LAK on r2SCAN geometries predicts that Zn-site-doped ZnTe (F-43m) with 2.8×10²⁰ Al atoms per cm³ (1.56% of that sublattice) (periodic array of neutral dopants, at the undoped r2SCAN+rVV10 lattice, no spin-orbit coupling) (remark: not checked against measurements; the sampled k-points may miss some valleys) has an E_F − E_C (undoped host with the same number of electrons in jellium) of 0.395 eV.
r²SCAN gives Cd-site-doped CdTe (F-43m) with 4.5×10²⁰ Al atoms per cm³ (3.12% of that sublattice) (periodic array of neutral dopants, at the undoped r2SCAN+rVV10 lattice, no spin-orbit coupling) (remark: not checked against measurements) a penetration of the Fermi level into the rigid conduction band of the undoped host filled with as many electrons of 1.003 eV and a D(E_F) for rigid bands of the pure host at matched electron density of 1.9e+21 per eV per cm³.
HSE06 on r2SCAN geometries gives GaSb (F-43m) with 6.25% of the Sb atoms replaced by Se (1.1×10²¹ cm⁻³) (periodic array of neutral dopants, at the undoped r2SCAN+rVV10 lattice, no spin-orbit coupling) (remark: not checked against measurements; the Fermi level is uncertain; the sampled k-points may miss some valleys) a penetration of the Fermi level into the conduction band of 0.802 eV.
r²SCAN gives ZnO (P63mc) with Mo on 6.25% of the Zn sites (2.6×10²¹ cm⁻³) (periodic array of neutral dopants, at the undoped r2SCAN lattice, site symmetry m, no spin-orbit coupling) (remark: not checked against measurements; another form is close in energy, and other methods may prefer it; the Fermi level is uncertain) a penetration of the Fermi level into the conduction band of 1.712 eV.